At the PBE0@PBE level, Hf$_3$ZrO$_8$ (P-4m2) ((100) in-plane biaxial strain of +1.6%) shows a calculated E$_{gap}$ of 7.0 eV.
At the PBEsol level, an atomically thin sheet of ZrPtSe$_2$Te$_2$ (under an in-plane biaxial strain of +1.5%) shows a calculated E$_{gap}$ of 0.3 eV.
At the LDA level, Sr$_2$H$_2$ClBr (P4mm) ([100] axis strained by +1.6%, remaining dimensions unchanged) shows a calculated E$_{gap}$ of 3.7 eV.
At the HSEsol level, copper aluminum oxide (R3m) shows a calculated E$_{gap}$ of 0.0 eV.